Computed values

BaCuS3Sc (Cmcm, #63), phosphorus dopant on a sulfur site (P_S) (6-fold site), substitution level 1/18
functional: r2SCAN
substitution energy: 2.70 eV

BaLaTe2 (R3m, #160), strontium dopant on a barium site (Sr_Ba), substitution level 1/7
functional: r2SCAN
remark: doubtful: it includes the strain energy of another functional's geometry
substitution energy: 0.32 eV

rock salt gallium mononitride, chlorine dopant on a nitrogen site (Cl_N), substitution level 1/27
functional: SCAN+rVV10
remark: doubtful: it includes the strain energy of another functional's geometry
substitution energy: 3.38 eV

Sc3Co2In4 (P-6), Mn substituting for Co (6-fold site), 1 in 6
functional: PBEsol
substitution energy: 0.76 eV

AuO2Pd (P63/mmc, #194), indium dopant on a gold site (In_Au), substitution level 1/8
functional: BLYP
remark: doubtful: it includes the strain energy of another functional's geometry
substitution energy: -1.05 eV

Al2HfPt4Sc (P-6m2, #187), zirconium dopant on a hafnium site (Zr_Hf), substitution level 1/4
functional: SOGGA
substitution energy: 0.05 eV

PdNb2S6 (C2/m), Bi substituting for S (site 2 of 3), 1 in 18
functional: HSE06+D3(BJ)
substitution energy: 2.17 eV

F6HgRh (R-3, #148), antimony dopant on a mercury site (Sb_Hg), substitution level 1/4
functional: r2SCAN+D3(BJ)-ATM
substitution energy: -3.03 eV